At the TASK level, oxygen vacancy with incorporated sulfur near the interface between amorphous HfO2 and the amorphous InGaZnO4 beneath it (5.7 Å deep in a-HfO2, measured from interface 1) (remark: one site in one model; shallow levels aren't counted; the passivant doesn't stay bonded at the defect; includes a wider rearrangement of the stack; a more oxidized form may be more stable) shows a thermodynamically stable charge state with EF at the valence band maximum of amorphous InGaZnO4 of 6 e and an equilibrium charge state at EF = EC in a-InGaZnO4 of 0.00 e.

According to optB86b-vdW on r2SCAN geometries, Bi migration by the vacancy mechanism in V2N (P-31m) (on V's site, paired with a vacancy of V) (remark: not checked against measurements; activation energies built on it missed their lab check) has a migration energy in the (001) plane of 3.66 eV, an upper-bound activation energy for migration in three dimensions of 3.95 eV and an E_saddle,max (solute hops) − E_min (solute–vacancy pair) of 3.02 eV.

According to r2SCAN with a full core hole, an O atom (of a hydroxyl; neighbours Ga at 1.87 Å (which has 5 O), In at 2.19 Å (6 O); H at 1.040 Å; 1.04 Å from the defect) at interstitial H (charge +1; as a hydroxyl; nearest metals Ga at 2.3 Å, Ga at 2.5 Å, In at 2.5 Å, Ga at 2.6 Å and Ga at 3.0 Å) in amorphous In-Ga-O with In:Ga = 1:5 (broadening of 1 eV, energy axis shifted so the ZnO peak matches experiment) (remark: such values missed their lab check; a learned potential made the glass) has an O K-edge absorption onset at a cross section of 0.25 Mb of 533.21 eV, a centroid energy of the O K-edge absorption spectrum between 528 and 548 eV of 539.80 eV, an energy of the 1st of 4 peaks in the oxygen K-edge X-ray absorption spectrum of 534.8 eV, a hν at the 2nd of 4 O K-edge absorption maxima of 538.7 eV, a photon energy at the 3rd of 4 O K-edge absorption maxima of 540.5 eV and an O K-edge NEXAFS peak position (4th of 4) of 545.5 eV.

At the optB88-vdW//rev-vdW-DF2 level, the reaction AlH(Cp)* → AlH* + (Cp)* on Al-terminated Ni2Al3(10-11) (remark: this method puts whole depositions too far uphill) shows a reaction energy with each species adsorbed separately of -0.63 eV.

At the harmonic transition-state theory on rev-vdW-DF2 level, the reaction HCOOH* → HCO* + OH* on Ir(111) precovered with 7.8 CO per nm² (1.03 nm² cell) (remark: this method missed its lab check on clean surfaces' barriers; the layer rearranges into a higher form than its reference, and a lower one may exist; any barrier to entering the layer is left out) shows a log10 of the reactive sticking coefficient at 300 °C, neglecting site blocking by the layer of -6.6.

At the HSE06 on r2SCAN geometries level, an O atom (bonded to 1 Ga and 3 Zn; 2.89 Å from the defect) at interstitial H (charge -1; as H on metal; nearest metals Zn at 1.6 Å, Zn at 2.0 Å, Zn at 3.2 Å, Ga at 3.2 Å and Zn at 3.5 Å) in amorphous Ga-Zn oxide (Ga:Zn = 1:1) (remark: such values missed their lab check; a learned potential made the glass; usually not the lowest form at this charge; the sign means little, as η is near 1) shows a ¹⁷O quadrupolar coupling constant C_Q of -2.47 MHz.

According to rev-vdW-DF2 on r2SCAN+rVV10 geometries, the reaction Al-O + HF → Al-F + H-O of one molecule with one Al-O bond in MgAl2O4 glass (attack at Al with 4 O nearest neighbors, breaking a typical 1.74 Å bond to O, which has 2 Al and 1 Mg neighbors and bond angles of 94° and 122° with that bond) (remark: the same calculation in r2SCAN+rVV10 missed its lab check on reaction energies; a learned potential made the glass; other bonds change too; the search is unsure in glasses with a metal; the molecule falls apart with no barrier; the attacked bond doesn't fully break; includes a lasting rearrangement of the glass) has a reaction energy ΔE referenced to the isolated molecule and the bare glass, negative if favorable of -0.04 eV.

At the r2SCAN+rVV10 level, a surface Al atom (bonded to 9 Al, and to Co of the adsorbate; 0.2 Å above the adsorbate-free surface's top heavy atom; one of 3 alike) beside intact adsorbed CoCp(CO)2 on bare Al(111) (coverage 0.91 per nm²) (remark: partly dissociated, with a bond stretched by over 18%) shows a shortest Al–Al bond length of 2.79 Å, a longest Al–Al bond length of 2.95 Å and a r(Al_surf–Co_ads) of 2.46 Å.